Calculated properties

crystal	space group	case	method	remark	result
MgLaLuSiO6	R3	-	PBEsol	-	min. optical phonon freq. at Γ (imag. as negative) 113.5 cm^-1; one-third of the trace of the high-frequency dielectric tensor 4.411; long-wavelength index of refraction (isotropic average) 2.100; birefringence n_∥ − n_⊥ relative to the optic axis -0.032
GeC	P4_2/mnm	-	GFN1-xTB (tight binding)	-	V/N 13.1 Å³/atom
AuCaSrBa2	P4/mmm	-	HSE06	doubtful: it includes the strain energy of another functional's geometry	E_f -0.30 eV atom⁻¹
Ag2CuO	C2/m	-	HSE12	-	mixing energy relative to Ag3O and Cu3O in the P-31m structure 10.24 meV atom⁻¹
Zn3FeNb2	R-3m	-	r²SCAN	-	density of electronic states g(E) within roughly 0.4 eV on either side of the Fermi level 0.748 states/eV per atom; maximum local spin moment 2.659 Bohr magnetons
AlGa2ZnBa	I-4m2	uniaxial [001] strain of +2%, laterally clamped	PET-MAD-S 1.6 (machine-learned potential)	without LO-TO splitting	ω_max(Γ) 248 cm^-1
Pd5GeSi4	P4/mmm	-	r²SCAN	-	E_f -0.21 eV atom⁻¹
AlB2-type Zn2Sc	-	-	SCAN	-	calculated bandgap energy 0.00 eV